First-principles data

At the transition-state theory on r²SCAN-D4//PBE0-D3(BJ) level, the gas-phase reaction SiH2(NHtBu)2 + HF → SiH2F(NHtBu) + tBuNH2 (remark: not checked against measurements; the barrier from the reactants' complex may be much higher) shows a log10 of the pseudo-first-order rate constant in s⁻¹ at 100 Pa of co-reactant and 200 °C of 3.0, a log10 of the pseudo-first-order rate constant in s⁻¹ at 100 Pa of co-reactant and 300 °C of 2.8 and a log10 of the pseudo-first-order rate constant in s⁻¹ at 100 Pa of co-reactant and 400 °C of 2.7.
According to transition-state theory on ωB97M-V//PBE0-D3(BJ), the gas-phase reaction Te(SiMe3)2 + H2O → Te(SiMe3)(OH) + SiHMe3 (remark: not checked against measurements; the barrier from the reactants' complex may be much higher) has a log10 of the pseudo-first-order rate constant in s⁻¹ at 100 Pa of co-reactant and 200 °C of -31.4, a log10 of the pseudo-first-order rate constant in s⁻¹ at 100 Pa of co-reactant and 300 °C of -25.4 and a log10 of the pseudo-first-order rate constant in s⁻¹ at 100 Pa of co-reactant and 400 °C of -21.2.